Sr3MnFeO7 (I4mm) by r2SCAN+U => bulk modulus 145 GPa
Sr2BiFeO5 (Cmc21) by r2SCAN+U => electron DOS effective mass 11 mₑ, Nc at 300 K 9.4e+20 cm⁻³, energy of the next same-spin conduction band above the lowest conduction band 0.00 eV, hole effective mass mh* 5.3 mₑ, effective hole mass for density of states calculations 12 mₑ, effective valence band density of states (300 K) 1e+21 cm⁻³